Simulation summary

Task: estimate the r2SCAN on r2SCAN+rVV10 geometries result for reacted Hf(NMe2)4 (split into C6H18HfN3 (on O) and C2H7N (with H from the slab, with no bond to the surface)) on GaN(10-10) fully covered with Ga-OH and N-H groups (one OH per top Ga, one H per top N) (coverage 1.01 per nm²) (remark: other products may be lower).
Answer: change in the vacuum energy level from the adsorbate-free to the adsorbate-covered surface -0.04 eV